Computed values

MnGeO2 [C2/m] / DFT-LDA / N(E) within ~0.2 eV of EF: 0.230 states/eV per atom / spin polarization near the Fermi level: -17.69 % / largest single-site spin moment (m_max): 4.490 μB
TiMoPt2Ni2 [C2/m], (001)-plane biaxial strain: +1% / DFT (PBE) / N(E) within ~0.2 eV of EF: 0.787 states/eV per atom / ΔE vs. the undeformed cell: 2.119 meV atom⁻¹ / average in-plane stress (tensile positive): 2.696 GPa